First-principles data

[rev-vdW-DF2] RuO4 [C2/c], +1% biaxial strain in the (001) plane: cell volume per atom = 15.5 A^3/atom
[r2SCAN] HfTi₄C₅ [R3̄m], -1.5% uniaxial strain along [11-20]: cell volume per atom = 10.5 A^3/atom
[rMS-RPBEl] K2NiF4-type Ca₂SiO₄, at 16 GPa: effective mass of electrons = 0.60 m0
[r2SCAN] Sc₄GeSe₃ [Cmmm]: ρ_calc = 4.904 g/cm3, mean nearest-neighbour distance = 2.703 Å
[LAK] Ti3Co2Au3 [P-62m], +3.38% shear strain between [11-20] and [0001]: DOS near E_F (about ±0.2 eV) = 0.653 states/eV per atom
[r2SCAN] L12 NbRu₃ [Pm3̄m], +2.4% uniaxial strain along [110], other dimensions held: DOS near E_F (about ±0.2 eV) = 1.114 states/eV per atom, avg. Fermi velocity v_F = 4.797 10⁵ m/s, σ (uniaxial, tension positive) = 10.59 GPa
[PET-OMAD-S (machine-learned potential)] CsCuBr₂I [I4/mmm], on the lattice of CsAgBr2I: single-crystal elastic constant C11 = 25.37 GPa, single-crystal elastic constant C12 = 1.83 GPa, single-crystal elastic constant C13 = 1.37 GPa, single-crystal elastic constant C33 = 29.06 GPa, single-crystal elastic constant C44 = 4.74 GPa
[HSE06] Sc₂VAsO₈ [I4̄], +2% uniaxial strain along [001], other dimensions held: mean nearest-neighbour distance = 1.791 Å, shortest bond length from Sc to its first coordination sphere = 2.171 Å, longest Sc–neighbour distance in the first coordination sphere = 2.339 Å
[LAK] C₄GeSi₇ [P3m1]: calculated band gap = 0.00 eV
[optB88-vdW] 2H-NbS₂, -1% uniaxial strain along [11-20]: cell volume per atom = 19.3 A^3/atom
[TPSS] GaAl₃P₃Sb [R3m]: cell volume per atom = 22.7 A^3/atom
[r²SCAN+SOC] Ta₃MoN₂ [P3m1], -1.5% biaxial strain in the (0001) plane: calculated band gap = 0.00 eV
[MACE-MPA-0 (machine-learned potential)] Ta₃Ni₂ [I4/mmm]: lowest optical-branch frequency at the BZ center (negative for an imaginary mode) = 85.76 cm⁻¹
[PET-OMat-S (machine-learned potential)] Na2FeSnS4 [Fmm2]: isotropic shear modulus μ (Hill approximation) = 8.46 GPa, aggregate Young's modulus Y (VRH) = 23.58 GPa, highest phonon frequency at q = 0 for the cell used in the calculation = 303.4 cm⁻¹, ν_H = 0.393, polycrystalline P-wave velocity = 4.100 km s⁻¹, aggregate shear-wave velocity V_S = 1.721 km s⁻¹
[PBEsol] B₂Al₄N₃As₃ [Cm]: cell volume per atom = 14.9 A^3/atom
[PBEsol] Mg₂Ge₂P₃As [Pm], -3% uniaxial strain along [001], other dimensions held: E_strain = 6.096 meV/atom, σ (uniaxial, tension positive) = -2.858 GPa